BEEF-vdW run on KAlSe2 (R-3m) (remark: without LO-TO splitting) finished: highest-frequency Γ mode without LO–TO splitting = 348 cm⁻¹